DFT results

We ran vdW-DF-cx on BiInNF [P3m1] and found that its DOS near EF (about ±0.2 eV) is 0.178 states/eV per atom and its ⟨vF⟩ is 10.37 10⁵ m/s.

When a sheet of WPI is calculated with GGA-PBE (remark: doubtful), the work function φ is 3.1 eV.

We ran GGA-PBEsol on SnSi₃ [P-4m2] and found that its atomic volume is 23 A^3/atom.

When cubic silver oxide [Pn-3m] is calculated with PBEsol+SOC, the theoretical electronic band gap is 0.0 eV. In experiments on it, the band gap is 1.46 eV.

We ran rVV10 on InScAl2N4 [P3m1] (+1% biaxial strain in the (10-10) plane) and found that its atomic volume is 13 A^3/atom.

We ran GGA-PBEsol on CdO [Fm-3m] and found that its bulk modulus B is 146 GPa. In experiments on CdO (Fm-3m), the bulk modulus is 148 GPa (monteponite, isothermal).

We ran r²SCAN on Cr₅TaN₆ [P-6m2] (-1.5% biaxial strain in the (0001) plane) and found that its DOS near EF (about ±0.4 eV) is 0.626 states/eV per atom.

We ran PET-MAD-S 1.6 (machine-learned potential) on TaLa₂LiO₆ [P2₁/c] (+2% biaxial strain in the (001) plane) and found that its atomic volume is 13 A^3/atom.

When lead iron tantalate [Fm-3m] (at 4 GPa) is calculated with GGA-PBEsol, the atomic volume is 12 A^3/atom.

When MgZnNF [P-6m2] is calculated with PBE+D3 (remark: without LO-TO splitting), the ω_max(Γ) is 451 1/cm.

We ran PBE+D3(BJ) on vanadium(II) bromide [P-3m1] (remark: not the ground state) and found that its theoretical electronic band gap is 1.1 eV.

When Pt4SSe3Te4 [P3m1] is calculated with PBE+D3(BJ), the atomic volume is 21 A^3/atom.